Computed values

Calculations on Pt3Co2 (R-3m) with PET-OMat-S (machine-learned potential) yield a K_0 of 220 GPa.
Calculations on cubic VSrO3 with GGA-PBEsol yield an E_f of -2.90 eV atom⁻¹.
Calculations on AlIn4P4Sb (R3m) (-1% uniaxial strain along [0001]) with r²SCAN yield a theoretical band gap of 0.00 eV.
With r²SCAN, we obtain for WNbCN (P3m1) a V/N of 10.8 Å³/atom.
Calculations on B5H9 (I4mm) with r²SCAN+D3(BJ) yield an E_f of -0.04 eV atom⁻¹.
Calculations on HfRuNiSi2 (Cccm) with SevenNet-l3i5 (machine-learned potential) yield a K_0 of 178 GPa.
Calculations on hexagonal La2O2S (P-3m1) (+4.5% biaxial strain in the (0001) plane) with r²SCAN yield an energy relative to the unstrained structure of 38.99 meV/atom and a mean in-plane normal stress in the tension-positive convention of 6.502 GPa.
With GGA-PBEsol, we obtain for Pb2SnTeO4Br2 (Amm2) (+2.4% biaxial strain in the (100) plane) a conduction-band effective mass of 0.33 mₑ.
Calculations on DyCuOSe (P4/nmm) (-2.25% biaxial strain in the (100) plane) with GGA-PBEsol yield a net spin moment of 1.25 Bohr magnetons per atom.
Calculations on SnCu3Pt4 (I4/mmm) with r²SCAN yield an a of 4.030 Å, a cell parameter along the c axis of 14.20 Å, a density of 15.70 g/cm^3 and an avg. NN distance r_NN of 2.652 Å.
Calculations on Be2Hg2SeTe3 (P3m1) with PBE0 yield a theoretical E_g^dir of 1.173 eV.
Calculations on BaSrAu3Pb4As (Pmm2) with LDA yield a theoretical band gap of 0.00 eV.